First-principles data

rev-vdW-DF2 predicts that Al(CH3)I2_ads on copper (111) (remark: this method missed its lab check) has an E_ads (negative if bound) of -2.24 eV and a ΔEf [Al(s), CH4(g), HI(g), H2(g) reference] of -3.53 eV.